Computed values

- Pd2Li (Fd-3m), Ag on the Li site, 1 in 8: r²SCAN density of states within about 0.4 eV of the Fermi level 0.436 states/eV per atom